Simulation summary

- Pr₃Si₆N₁₁ [P4bm, no. 100]: r²SCAN shear modulus 108 GPa, Young's modulus (Y) 266 GPa, Poisson's ratio 0.23, mass density 4.96 g/cm3, bulk modulus (K) 162 GPa, universal anisotropy index A^U 0.20
- Mn₅Al [C2/m, no. 12]: r²SCAN magnetic moment per atom 0.00 μB/atom
- Nb₆IrSn [Pm-3, no. 200]: r²SCAN free-carrier plasma frequency 3.23 eV, Fermi velocity vF (rms) 2.63 ×10⁵ m/s, ρλ 13.6 ×10⁻¹⁶ Ω m²
- K₂PdC₂ [P-3m1, no. 164]: r²SCAN electron effective mass for density of states calculations 1.0 m_e, conduction band effective density of states Nc at 300 K 2.6e+19 cm⁻³, CB1–CB2 separation 1.21 eV, mh* 0.81 m_e, hole DOS effective mass 9.8 m_e, valence band effective density of states Nv at 300 K 7.7e+20 cm⁻³
- SrMg₂Au₂In [P-3m1, no. 164]: r²SCAN Au 5d PDOS per atom integrated over occupied states 9.8, occupied Au 5d band center relative to the Fermi level -4.91 eV, In 5s PDOS per atom integrated over occupied states 1.6, occupied In 5s band center relative to the Fermi level -5.77 eV, In 5p PDOS per atom integrated over occupied states 3.3, occupied In 5p band center relative to the Fermi level -2.82 eV
- HfAl4C4 [P-3m1]: r²SCAN (remark: metallic, and in good metals electrons carry most of the heat) κel at 300 K from the Wiedemann–Franz relation 6.7 W/mK, B/G ratio 1.39, longitudinal sound velocity vL 8.34 km/s, vt 5.05 km/s, average sound velocity 5.58 km/s, Debye temperature θD 733 K, κ_min 2.0 W/mK
- Au₂Zn₂Al [Pmmn, no. 59]: r²SCAN reflectance dip wavelength 400 nm, reflectivity at the dip wavelength 53 %
- Cs₂LiCr₃F₁₂ [R-3m, no. 166]: HSE06 computed bandgap 4.84 eV
- HfAg₃ [P4/nmm, no. 129]: r²SCAN compression modulus 103 GPa
- PtSnTe [P2₁3, no. 198]: r²SCAN mean Bader effective charge QB of Pt -0.82 e, mean Bader effective charge QB of Sn 0.87 e, mean Bader effective charge QB of Te -0.05 e
- Fe₂CrAl [Fm-3m, no. 225]: r²SCAN free-carrier plasma frequency 3.45 eV, Fermi velocity vF (rms) 3.17 ×10⁵ m/s, ρλ 14.4 ×10⁻¹⁶ Ω m²
- ScNi₃Al₉ [R32, no. 155]: r²SCAN DOS at EF 0.17 per eV per atom
- Nb4PtC2 [Cmcm]: r²SCAN absorption cross section per unit volume of a small sphere in water from 400 to 700 nm 14 μm²/μm³, absorption cross section per unit volume of a small sphere in water from 700 to 1350 nm 3.9 μm²/μm³
- La₅Si₂C₂ [Pbam, no. 55]: r²SCAN atomic volume 25.4 Å³ per atom
- ScCuAs₂ [I4/mmm, no. 139]: r²SCAN free-carrier plasma energy without interband screening 5.26 eV, minimum Drude plasma frequency over polarization directions 1.49 eV, lowest volume plasmon energy Ep 17.62 eV, solar absorptivity of the opaque material 42 %, T_vis of a 10 nm film 22 %, bandwidth of hyperbolic dispersion 0.53 eV
- Cs2TlZrOF5 [I4mm]: r²SCAN with spin–orbit coupling spin splitting ΔEVB 0.00 meV, magnitude of the conduction-band spin splitting 60 meV